[RPBE on r²SCAN geometries] Pt substituting for Ta in amorphous Ru50Ta50, mean over sites (remark: not checked against measurements; a learned potential made the glass; only 2 sites gave a value): substitutional formation energy referenced to bulk Pt and bulk Ta = -0.34 eV
[BEEF-vdW on rescaled rev-vdW-DF2 geometries] single Pd_Si defect 4.5 Å beneath the Si-terminated IrSi(011) surface, axes b < a < c (remark: the same calculation in rev-vdW-DF2 missed its lab check on pure metals; a whole plane shifted sideways, so it may depend on the slab's size): substitution energy of Pd for Si relative to bulk Pd and bulk Si = 3.12 eV
[RPBE on r²SCAN geometries] B substituting for Ta in amorphous TaC, mean over sites (remark: not checked against measurements; a learned potential made the glass): substitutional formation energy referenced to bulk B and bulk Ta = 2.74 eV
[RPBE on rescaled rev-vdW-DF2 geometries] Al3Ta(110) slab with one Pd atom substituted at the Ta site 1.3 Å below its Al-terminated surface (remark: the same calculation in rev-vdW-DF2 missed its lab check on pure metals): substitution energy of Pd for Ta relative to bulk Pd and bulk Ta = 0.11 eV, segregation energy relative to the equivalent site 4.0 Å below the surface (negative if this site is favored) = 0.15 eV
[RPBE on rescaled rev-vdW-DF2 geometries] Sc_Si in NiSi2(111) (Si-terminated, top-plane site) (remark: the same calculation in rev-vdW-DF2 missed its lab check on pure metals): substitution energy of Sc for Si relative to bulk Sc and bulk Si = -0.75 eV, segregation energy relative to the equivalent site 4.6 Å below the surface (negative if this site is favored) = -0.25 eV
[BEEF-vdW on rescaled rev-vdW-DF2 geometries] Mo(111) with one Mo atom 0.7 Å below the surface replaced by S, S relaxes off the site (remark: the same calculation in rev-vdW-DF2 missed its lab check on pure metals): S_Mo defect formation energy with chemical potentials from gas-phase H2S minus H2 for S and the elemental solid for Mo = -1.30 eV, segregation energy relative to the equivalent site 5.2 Å below the surface (negative if this site is favored) = -2.94 eV
[rev-vdW-DF2] NbSi2(10-12) slab with one Rh atom substituted at the Nb site 0.7 Å below its Si-terminated surface (remark: this method missed its lab check on pure metals): substitution energy of Rh for Nb relative to bulk Rh and bulk Nb = -0.29 eV, segregation energy relative to the equivalent site 4.1 Å below the surface (negative if this site is favored) = -1.18 eV
[r²SCAN+rVV10 on rescaled rev-vdW-DF2 geometries] Mg in place of one Si atom 0.7 Å below the Si/Ti-terminated TiSi(210) surface, axes b < c < a, Mg relaxes off the site (remark: the same calculation in rev-vdW-DF2 missed its lab check on pure metals): substitution energy of Mg for Si relative to bulk Mg and bulk Si = 2.54 eV, segregation energy relative to the equivalent site 5.0 Å below the surface (negative if this site is favored) = -0.25 eV